Computed values

Calculations on tetragonal Fe3Pd4Cu(102) (space group P4/mmm) with DFT (r2SCAN) yield a work function of 4.42 eV.
With DFT (r2SCAN), we obtain for rhombohedral ScCr(BO3)2(10-14) (space group R-3) a surface energy of 1.08 J/m2.
With DFT (r2SCAN), we obtain for orthorhombic Sc2NiSi (space group Amm2) a volume of 17.4 Å³/atom.
Calculations on monoclinic EuSnI4 (space group P2/m) with DFT (r2SCAN) yield an energy of formation of -1.20 eV/atom.